Computed values

r2SCAN predicts that Cu at the Sn position (4-fold site) in CdMg$_3$O$_6$Sn$_2$ [Pm] (1 in every 4 substituted) has a cell parameter a of 6.642 angstrom, a unit-cell parameter b of 4.153 angstrom, a unit cell dimension c of 6.680 angstrom, an avg. dopant–NN distance (4 neighbors) of 1.995 angstrom and a relative change in volume per atom of -1.207 %.
r2SCAN predicts that CrGaB2O6 [R-3] has a cell parameter a of 4.586 angstrom and a unit cell dimension c of 14.25 angstrom.
r2SCAN gives Sb$_4$SeTe$_5$ [Imm2] a cell parameter a of 4.370 angstrom, a unit-cell parameter b of 6.256 angstrom and a unit cell dimension c of 22.61 angstrom.
r2SCAN gives Ta at the Zn position in zinc-blende SZn (1 in every 27 substituted) a cell parameter a of 5.407 angstrom, an avg. dopant–NN distance (4 neighbors) of 2.413 angstrom and a relative change in volume per atom of 0.990 %.
r2SCAN predicts that N at the O position in C$_4$CoCsO$_4$ [I-4] (1 in every 16 substituted) has a cell parameter a of 8.412 angstrom, a unit cell dimension c of 5.326 angstrom, a mean shortest interatomic distance from the doping site of 1.169 angstrom and a relative change in volume per atom of 1.535 %.
r2SCAN+D3(BJ) gives I at the Se position (6-fold site) in Bi$_3$Se$_4$ [R-3m] (1 in every 16 substituted) a cell parameter a of 4.370 angstrom, a unit cell dimension c of 37.79 angstrom, an avg. dopant–NN distance (6 neighbors) of 3.273 angstrom and a relative change in volume per atom of 2.074 %.
r2SCAN gives Co$_2$Si$_2$Zr [I4/mmm] a cell parameter a of 3.718 angstrom, a unit cell dimension c of 9.605 angstrom, a calculated density of 6.633 g/cm³, a mean distance to the closest neighbouring atom of 2.356 angstrom and an average distance between Co and its 4 nearest neighbours of 2.225 angstrom.
r2SCAN gives F at the O position (site 2 of 2) in Ca$_3$O$_6$Ru [R-3] (1 in every 24 substituted) a cell parameter a of 9.336 angstrom, a unit cell dimension c of 10.90 angstrom, a mean shortest interatomic distance from the doping site of 2.188 angstrom and a relative change in volume per atom of 0.474 %.
r2SCAN gives Na at the Ta position in MoNTa [P4/nmm] (1 in every 8 substituted) a cell parameter a of 3.091 angstrom, a unit cell dimension c of 7.768 angstrom, an avg. dopant–NN distance (5 neighbors) of 2.281 angstrom and a relative change in volume per atom of 0.336 %.
r2SCAN+D3(BJ) predicts that Cl substituting for S (site 1 of 8) in HfZr2SnS8 [P3m1] (1 in 24) has a cell parameter a of 3.667 angstrom, a unit cell dimension c of 23.52 angstrom, an avg. dopant–NN distance (3 neighbors) of 2.745 angstrom and a relative change in volume per atom of 0.583 %.
Measurements on BrCsO3 (R3m) find a = 6.506, c = 8.23 Å (hexagonal). HSE06 predicts that BrCsO$_3$ [R3m] has a cell parameter a of 6.577 angstrom and a unit cell dimension c of 8.535 angstrom.
PBEsol predicts that Ti at the Pt position (next to 10 Pt and 2 V) in Pt$_8$V [I4/mmm] (1 in every 24 substituted) has a cell parameter a of 8.261 angstrom, a unit cell dimension c of 3.883 angstrom, an avg. dopant–NN distance (12 neighbors) of 2.715 angstrom and a relative change in volume per atom of 0.025 %.